Calculations on monoclinic Cs2MoO2S2 in C2/c ((001) in-plane biaxial strain of -3.6%, no out-of-plane cell relaxation) with vdW-DF yield a strain energy E_s of 13.64 meV per atom and an avg. in-plane stress (+ = tension) of -2.241 GPa. With HSE06 hybrid DFT, we obtain for In3GaAs3Sb in Pm (+0.75% uniaxial strain along [001]) a strain energy E_s of 0.409 meV per atom and a stress along the uniaxial loading direction (positive for tension) of 0.611 GPa. Calculations on tetragonal RhVZn in P4/nmm (biaxial ε_∥ = -3%, (001) plane) with r2SCAN meta-GGA yield a strain energy E_s of 20.50 meV per atom and an avg. in-plane stress (+ = tension) of -8.143 GPa. Calculations on rhombohedral As3In4N in R3m (biaxial ε_∥ = -1.6%, (0001) plane) with GFN1-xTB (tight binding) yield a strain energy E_s of 3.376 meV per atom and an avg. in-plane stress (+ = tension) of -1.274 GPa. Calculations on rhombohedral BiGeTe3 in R-3 (under uniaxial strain of +4.5% in the [1-100] direction) with r²SCAN+D3(BJ) yield a strain energy E_s of 8.946 meV per atom and a stress along the uniaxial loading direction (positive for tension) of 1.846 GPa. With PET-OMat-S (machine-learned potential), we obtain for hexagonal FeGa2Si in P6_3/mmc ((0001) in-plane biaxial strain of -3.6%, no out-of-plane cell relaxation) a strain energy E_s of 44.43 meV per atom and an avg. in-plane stress (+ = tension) of -15.88 GPa. With DFT (PBEsol), we obtain for orthorhombic BeHgS3Zn in Imm2 (biaxial ε_∥ = -1.5%, (100) plane) a strain energy E_s of 3.791 meV per atom and an avg. in-plane stress (+ = tension) of -2.115 GPa. With PET-OMat-S+D3(BJ) (machine-learned potential), we obtain for orthorhombic SSeTe4Zn6 in I222 (biaxial ε_∥ = -1.6%, (010) plane) a strain energy E_s of 4.041 meV per atom and an avg. in-plane stress (+ = tension) of -1.816 GPa.